Calculated properties

| crystal | system | theory | remark | result |
|---|---|---|---|---|
| amorphous oxide with a metal composition of In:Ga:Zn = 2:3:1 | O atom (bonded to 2 In and 1 Ga; 2.01 Å from the defect) at interstitial H (charge +1; as a hydroxyl; nearest metals Ga at 2.3 Å, Ga at 2.6 Å, In at 2.6 Å, In at 3.0 Å and Ga at 3.0 Å) | LAK on r²SCAN geometries | such values missed their lab check; a learned potential made the glass | ¹⁷O quadrupolar coupling constant C_Q 4.94 MHz |
| pristine GaAs(110) | C atom (bonded to 2 H, C and Ga; C-C 1.53 Å, C-Ga 2.06 Å) of intact adsorbed GaEt3, coverage = 0.74/nm2 | r²SCAN ΔSCF on r²SCAN+rVV10 geometries | not checked against measurements; at best metastable, as a reacted form is lower | carbon 1s core-level binding energy shift relative to C with 2 H, C and Ga neighbours in gaseous triethylgallium -1.11 eV; initial-state part of the C 1s binding-energy shift relative to C bonded to 2 H, C and Ga in gaseous triethylgallium 0.94 eV; final-state (screening) part of the C 1s shift (relative to C bonded to 2 H, C and Ga in gaseous GaEt3) -2.05 eV |
| Sn diffusion in bulk fcc Rh | - | DFT (r2SCAN) | this method missed its lab check | diffusion activation energy Q, including any defect formation 3.42 eV |
| a 3-atom Fe cluster on bare Si(100), with buckled dimers (p(2×2)) | lowest flat-lying form | r²SCAN+rVV10 | may include a change of the surface itself; an atom lies within the surface; the flat form isn't level | minimum Fe-Fe interatomic distance in the cluster 2.41 Å; shortest interatomic distance to Si in the surface 2.24 Å; net spin magnetization of the cluster by Hirshfeld partitioning 6.7 μ_B; adhesion energy from a single-point free-cluster reference at the supported geometry (positive if bound) 9.00 eV |
| β-Ga2O3 | vacancy–Li defect pair (VO–LiGa), charge +2, spin 1, on the Ga site with 4 O at a mean 1.84 Å and the O site with 3 Ga at a mean 1.91 Å, about Cs symmetry, nucleus: Ga with 6 O at 1.92 to 2.06 Å, 2.02 Å from the atom with the most spin, mean of 2 alike | hybrid DFT (HSE06) | the isotropic part lacks core polarization | isotropic hyperfine parameter a(⁶⁹Ga) -26.4 MHz; b(⁶⁹Ga) (axial hf term, A∥ = a + 2b) -0.24 MHz |
| sphalerite (ZnS) | substitutional Sc on the Zn site (ScZn), lowest formation energy configuration for each q | hybrid DFT (HSE06) | not checked against measurements | (+1/0) charge transition level above the VBM at -1.5% hydrostatic volume change 3.033 eV; (+1/0) charge transition level above the VBM at +1.5% hydrostatic volume change 3.045 eV; charge transition level ε(+1/0) relative to the VBM at -2% biaxial strain in the (001) plane, most favorable defect orientation 2.939 eV; charge transition level ε(+1/0) relative to the VBM at +2% biaxial strain in the (001) plane, most favorable defect orientation 2.923 eV; CTL (+1/0) from the valence band edge at -1% strain, [110] uniaxial loading, most favourable orientation 2.987 eV; CTL (+1/0) from the valence band edge at +1% strain, [110] uniaxial loading, most favourable orientation 3.010 eV |
| clean Pd(111) surface | surface Pd atom (bonded to 9 Pd, and to O of the adsorbate; level with the adsorbate-free surface's top heavy atom; one of 6 alike) beside reacted O3 (split into O2 (on Pd) and O (on Pd)), coverage = 0.95/nm2 | r²SCAN+rVV10 | other products may be lower | minimum bond distance r_min(Pd–Pd) 2.70 Å; maximum Pd–Pd bond length 2.86 Å; distance from surface Pd to the bonded O atom of the adsorbate 1.98 Å |
| clean Sc2O3(111), bixbyite (D5_3) structure | ligand transfer O* + SOCl2 → O-SOCl* + Cl*, which hands Cl to a top Sc atom (originally bonded to 5 O), lateral cell area of 1.67 nm² | transition-state theory on ωB97M-V//r²SCAN+rVV10 | not checked against measurements; the ligand ends on another atom | log10 of the rate in s⁻¹ at which a free site reacts over the barrier with the gas at 1 Torr, 150 °C 3.7; log10 of the rate in s⁻¹ at which a free site reacts over the barrier with the gas at 1 Torr, 250 °C 3.1; log10 of the rate in s⁻¹ at which a free site reacts over the barrier with the gas at 1 Torr, 350 °C 2.8; log10 of the rate constant (s⁻¹) from the adsorbed state at 150 °C 5.1; log10 of the rate constant (s⁻¹) from the adsorbed state at 250 °C 6.5; log10 of the rate constant (s⁻¹) from the adsorbed state at 350 °C 7.5 |